HSE06 + SOC run on lanthanum palladium sulfide (La2PdS3) [C2/c, No. 15], holes in the valence band finished: largest ratio of power factor to scattering time at 300 K = 13 ×10¹⁰ W/(m K² s), largest ratio of power factor to scattering time at 600 K = 24 ×10¹⁰ W/(m K² s), largest ratio of power factor to scattering time at 900 K = 30 ×10¹⁰ W/(m K² s)
HSE06 + SOC run on calcium magnesium antimonide (Ca2MgSb2) [Cmc21, No. 36], holes in the valence band finished: Seebeck coefficient at 900 K and a carrier concentration of 1e+18 cm⁻³ = 484 μV K⁻¹, Seebeck coefficient at 900 K and a carrier concentration of 1e+19 cm⁻³ = 338 μV K⁻¹, Seebeck coefficient at 900 K and a carrier concentration of 1e+20 cm⁻³ = 171 μV K⁻¹, Seebeck coefficient at 900 K and a carrier concentration of 1e+21 cm⁻³ = 64 μV K⁻¹
r²SCAN and r²SCAN+rVV10 run on cadmium zinc selenide (CdZnSe2) [P-4m2, No. 115] (remark: signs depend on the cell's orientation) finished: r51 Pockels coefficient = 3.24 pm/V, r13 Pockels coefficient = 2.84 pm/V
DFT-r2SCAN run on Cu3Ba2O4F2 [I4/mmm, No. 139], evaluated at temperature T = 300 K finished: κL along a in a single 100 nm grain = 2.5 W/m-K, lattice thermal conductivity along the b axis within a single 100 nm grain = 2.5 W/m-K, intragranular κ_lat along the c axis (grain size 100 nm) = 0.83 W/m-K
DFT-r2SCAN run on magnesium zinc sulfide (MgZnS2) [Cm, No. 8] finished: wavenumber of the highest-lying longitudinal polar phonon = 418 cm⁻¹
r²SCAN + SOC run on CdZnTe2 [P-4m2], holes finished: Seebeck coefficient at 900 K and a carrier concentration of 1e+18 cm⁻³ = 617 μV K⁻¹, Seebeck coefficient at 900 K and a carrier concentration of 1e+19 cm⁻³ = 421 μV K⁻¹, Seebeck coefficient at 900 K and a carrier concentration of 1e+20 cm⁻³ = 234 μV K⁻¹, Seebeck coefficient at 900 K and a carrier concentration of 1e+21 cm⁻³ = 93 μV K⁻¹
r²SCAN and r²SCAN+rVV10 run on magnesium indium telluride (MgIn2Te4) [I-4, No. 82] finished: ordinary refractive index = 2.734, index of refraction for c-polarized light = 2.765
DFT-r2SCAN run on SnSrTeO6 [P312, No. 149] finished: wavenumber of the highest-lying longitudinal polar phonon = 708 cm⁻¹
r²SCAN+rVV10 run on MoK2O2S2 [C2/c, No. 15] finished: average self-force constant of K = 35 N/m, average self-force constant of Mo = 748 N/m, average self-force constant of O = 249 N/m, average self-force constant of S = 137 N/m
r²SCAN + SOC run on barium lanthanum indium oxide (Ba2LaInO5) [Cmc21, No. 36], holes in the valence band finished: largest ratio of power factor to scattering time at 300 K = 7.3 ×10¹⁰ W/(m K² s), largest ratio of power factor to scattering time at 600 K = 11 ×10¹⁰ W/(m K² s), largest ratio of power factor to scattering time at 900 K = 12 ×10¹⁰ W/(m K² s)
DFT-r2SCAN run on CH3NH3AsO2·H2O [P21, No. 4] finished: Kurtz–Perry effective second-harmonic generation coefficient dKP = 0.30 pm/V, maximum SHG coefficient d for parallel pump and harmonic polarizations = 0.50 pm/V, Miller's delta = 0.076 pm/V
DFT-r2SCAN run on palladium gold fluoride (PdAu2F8) [P21/c, No. 14], evaluated at temperature T = 300 K finished: median mean free path of heat-carrying phonons = 16 nm, median velocity of the phonons responsible for heat conduction = 1.5 km s⁻¹, median lifetime of heat-carrying phonons = 11 ps